DFT results

- Ag3AsSe4 (space group I-42m): PET-OMat-S (machine-learned potential) C44 17.40 GPa
- SnZnSeTe (space group P4/mmm): PET-MAD-S 1.6 (machine-learned potential) C44 21.21 GPa, νH 0.265, longitudinal sound speed in the polycrystalline material 3.795 km/s, speed of sound (shear waves, polycrystal) 2.147 km/s, Debye temperature from elastic wave velocities 241.6 K